DFT results

| crystal | space group | system | theory | summed spin population Σρ(Hf) [electrons] | summed spin population Σρ(Li) [electrons] | summed spin population Σρ(O) [electrons] | summed spin population Σρ(Ti) [electrons] |
|---|---|---|---|---|---|---|---|
| monoclinic HfO2 | P2_1/c | Li–Ti complex (Li_i–Ti_Hf), net charge -1, spin quantum number 1, approx. C1 local symmetry | PBEsol on HSE06 geometries | 0.25 | 0.05 | 0.34 | 1.37 |